## free-standing (101) slab of tetragonal (P42/nmc) ZrO2 with 6 cation layers, hkl for a 3.6 × 3.6 × 5.2 Å cell, bare, 2 × (Zr → Sc) and 1 V_O per 45 Å² cell, dopants mid-slab
r2SCAN+rVV10 results
remark: not checked against measurements; the doped film is only metastable; includes a rearrangement of a face
solution energy (taking up bixbyite Sc2O3 and giving off monoclinic ZrO2): 0.521 eV per Sc
magnitude of the change on doping in the vacuum-level step: 0.36 eV

## a free-standing (100) film of 6 cation layers cut from β (C2/m) Ga2O3, indexed on a 12.2 × 3.0 × 5.8 Å cell, 2×1 cell, bare, doped with 1 Sc for Ga per 35 Å² cell, dopants in the middle layers
one-shot HSE06 on r2SCAN+rVV10 orbitals and geometries results
remark: not checked against measurements
solution energy (taking up bixbyite Sc2O3 and giving off β-Ga2O3): 0.231 eV per Sc